Computed values

SrY2O2 (I4/mmm), (105) surface
functional: r²SCAN+rVV10
surface formation energy: 0.80 J/m^2

DyIrGe (Pnma)
functional: r2SCAN meta-GGA
E_f: -1.03 eV per atom